Computed values

Mo7O(P2O7)6 (Amm2) by r2SCAN+U → magnetization M 0.26 μ_B/atom
chalcopyrite CuAlSe2 (I-42d, no. 122) by r²SCAN → magnetization M 0.00 μ_B/atom
LiBeBrCl2 (Cmc21) by GGA-PBE → formation energy per atom -1.49 eV per atom
Mn3ScO6 (P1) by r2SCAN+U+rVV10 → formation energy per atom -2.45 eV per atom